{"compound": "the reaction Mo(C6H6)(CO)3* + O* → Mo(cyclo[CCHCHCHCHCH])(CO)3* + OH* on Mo(110)", "method": "optB88-vdW//rev-vdW-DF2", "remark": "this method puts whole depositions too far uphill", "reaction energy (each species adsorbed separately) [eV]": 0.99}
{"compound": "dissociation of adsorbed CH2C(CH)CH2O into adsorbed CH2C(C)CH2O and H on Ru(10-15)", "method": "rev-vdW-DF2", "remark": "not checked against measurements", "reaction energy (each species adsorbed separately) [eV]": -0.72}
{"compound": "methylated a-SiO2 (SiOCH model) with 2.8 Si-CH3 and 1.4 OH per nm²", "system": "reaction [C2H3O2]* + Ru(EtCp)(NC4H4) → EtCp* + [C2H3O2]Ru(NC4H4) (Ru(EtCp)(NC4H4) = (ethylcyclopentadienyl)(pyrrolyl)ruthenium) at a full inhibitor layer of acetic acid (bound by AcOH + OH* → C2H3O2* + H2O; 0.7 per nm²), cell footprint 1.45 nm²", "method": "optB88-vdW//r2SCAN+rVV10", "remark": "not checked against measurements; one patch of a glass that a learned potential made; the by-product is still bonded; the slab may have a lower form", "reaction energy (from the separated reactants to an intermediate that still holds the by-product) [eV]": 1.86}